First-principles data

[DFT-r2SCAN] Rb2Th4SbO4(AsO4)5 [C2]: crystal density = 6.07 g cm⁻³, E_compound − E_competing phases = 44 meV per atom, cohesion energy = 5.48 eV atom⁻¹
[DFT-r2SCAN] W2C [Pnnm]: crystal density = 16.91 g cm⁻³, E_compound − E_competing phases = 116 meV per atom, cohesion energy = 7.85 eV atom⁻¹, density of states at the Fermi level = 0.47 per eV per atom; vs measured: W2C (hexagonal close-packed, P63/mmc): density 17.2 g/cm³ (directly measured density); W2C (hexagonal): cohesive energy 8.44 eV per atom (atomization energy from thermochemical data at 298 K)
[DFT-r2SCAN] Mn3O3(AsO4) [Cm]: crystal density = 4.46 g cm⁻³, cohesion energy = 4.71 eV atom⁻¹, density of states at the Fermi level = 0.102 per eV per atom
[r2SCAN+D4] Ta2Sb3S4 [P21/m]: crystal density = 6.91 g cm⁻³, E_compound − E_competing phases = 34 meV per atom, density of states at the Fermi level = 0.37 per eV per atom
[DFT-r2SCAN] Y2GaHf3N3 [C2/m]: crystal density = 9.74 g cm⁻³, cohesion energy = 6.45 eV atom⁻¹, density of states at the Fermi level = 0.286 per eV per atom
[DFT-r2SCAN] Sc2HfPb2N2 [P-3m1]: crystal density = 9.41 g cm⁻³, E_compound − E_competing phases = 104 meV per atom, cohesion energy = 5.48 eV atom⁻¹, density of states at the Fermi level = 0.62 per eV per atom
[DFT-r2SCAN] Sr4Co3IrO12 [Im-3m]: crystal density = 6.52 g cm⁻³, E_compound − E_competing phases = 81 meV per atom, cohesion energy = 5.07 eV atom⁻¹, density of states at the Fermi level = 0.18 per eV per atom
[DFT-r2SCAN] LuCuSe2 [Pnma]: crystal density = 7.32 g cm⁻³, E_compound − E_competing phases = 17 meV per atom, cohesion energy = 4.67 eV atom⁻¹; vs measured: LuCuSe2 (trigonal, P-3): density 7.35 g/cm³ (X-ray)
[DFT-r2SCAN] antiperovskite Fe3InN: crystal density = 8.39 g cm⁻³, density of states at the Fermi level = 0.74 per eV per atom
[r2SCAN+rVV10] DySCl [Pmmn]: crystal density = 4.84 g cm⁻³, E_compound − E_competing phases = 20 meV per atom
[r2SCAN+rVV10] ordered CsNa0.5Li1.5Bi [R3m]: crystal density = 4.40 g cm⁻³, E_compound − E_competing phases = 72 meV per atom, cohesion energy = 2.10 eV atom⁻¹
[DFT-r2SCAN] Cu3Zr2N2S3 [R3m]: crystal density = 5.50 g cm⁻³, E_compound − E_competing phases = 36 meV per atom, cohesion energy = 5.24 eV atom⁻¹, density of states at the Fermi level = 0.37 per eV per atom
[DFT-r2SCAN] TaBe [Cmcm]: crystal density = 12.09 g cm⁻³, cohesion energy = 6.09 eV atom⁻¹, density of states at the Fermi level = 0.602 per eV per atom
[r2SCAN+D4] As2Te3 [P21/c]: crystal density = 5.64 g cm⁻³, E_compound − E_competing phases = 20 meV per atom; vs measured: density 6.1 g/cm³
[r2SCAN+rVV10] ordered In0.5Al0.5Sb [I-42d]: crystal density = 5.05 g cm⁻³, E_compound − E_competing phases = -2 meV per atom, cohesion energy = 3.22 eV atom⁻¹
[r2SCAN+rVV10] GdIn7Se20 [P1]: crystal density = 5.26 g cm⁻³, E_compound − E_competing phases = 74 meV per atom, cohesion energy = 3.29 eV atom⁻¹
[r2SCANh] CrRu12Ge10As [P3]: crystal density = 10.12 g cm⁻³, E_compound − E_competing phases = 72 meV per atom
[r2SCAN+rVV10] Th2CAs [P63/mmc]: crystal density = 9.86 g cm⁻³, E_compound − E_competing phases = 85 meV per atom, cohesion energy = 6.81 eV atom⁻¹, density of states at the Fermi level = 0.52 per eV per atom
[DFT-r2SCAN] NiRu3Al4 [P4/mmm]: crystal density = 7.54 g cm⁻³, E_compound − E_competing phases = 20 meV per atom, cohesion energy = 5.48 eV atom⁻¹, density of states at the Fermi level = 0.47 per eV per atom
[DFT-r2SCAN] ZnSCl2 [P1]: crystal density = 2.36 g cm⁻³, cohesion energy = 2.76 eV atom⁻¹
[DFT-r2SCAN] ordered ZnSn0.5Si0.5P2 [I-4]: crystal density = 4.03 g cm⁻³, E_compound − E_competing phases = 9 meV per atom, cohesion energy = 3.38 eV atom⁻¹
[DFT-r2SCAN] Ca3ZnO [Pm-3m]: crystal density = 3.02 g cm⁻³, E_compound − E_competing phases = 55 meV per atom, cohesion energy = 3.45 eV atom⁻¹, density of states at the Fermi level = 0.52 per eV per atom
[DFT-r2SCAN] HfWC2 [R-3m]: crystal density = 14.25 g cm⁻³, E_compound − E_competing phases = 129 meV per atom, cohesion energy = 7.89 eV atom⁻¹, density of states at the Fermi level = 0.26 per eV per atom
[r2SCAN+rVV10] MoCd8As15 [P1]: crystal density = 5.95 g cm⁻³, E_compound − E_competing phases = 178 meV per atom, cohesion energy = 2.58 eV atom⁻¹
[r2SCAN+U] α-Cu2As2O7: crystal density = 4.69 g cm⁻³, E_compound − E_competing phases = 3 meV per atom; vs measured: Cu2As2O7 (monoclinic): density 4.67 g/cm³
[r2SCAN+rVV10] In9RhTe8 [R-3]: crystal density = 6.99 g cm⁻³, E_compound − E_competing phases = 97 meV per atom, cohesion energy = 3.11 eV atom⁻¹, density of states at the Fermi level = 0.26 per eV per atom
[r2SCAN+rVV10] chalcopyrite BeCN2 [I-42d]: crystal density = 3.35 g cm⁻³, E_compound − E_competing phases = 112 meV per atom, cohesion energy = 5.83 eV atom⁻¹
[DFT-r2SCAN] BaCu3 [Pmmn]: crystal density = 6.40 g cm⁻³, cohesion energy = 3.44 eV atom⁻¹, density of states at the Fermi level = 0.404 per eV per atom
[DFT-r2SCAN] Mg2MoN3 [C2/m]: crystal density = 5.12 g cm⁻³, E_compound − E_competing phases = 151 meV per atom, cohesion energy = 4.77 eV atom⁻¹
[r2SCAN+rVV10] ordered InAs0.75P0.25 [P-43m]: crystal density = 5.41 g cm⁻³, E_compound − E_competing phases = 3 meV per atom, cohesion energy = 3.26 eV atom⁻¹
[DFT-r2SCAN] chalcopyrite GaAs0.5P0.5 [I-42d]: crystal density = 4.75 g cm⁻³, E_compound − E_competing phases = 3 meV per atom, cohesion energy = 3.46 eV atom⁻¹
[DFT-r2SCAN] HfTi2C2 [R-3m]: crystal density = 7.53 g cm⁻³, E_compound − E_competing phases = 71 meV per atom, cohesion energy = 7.03 eV atom⁻¹, density of states at the Fermi level = 0.55 per eV per atom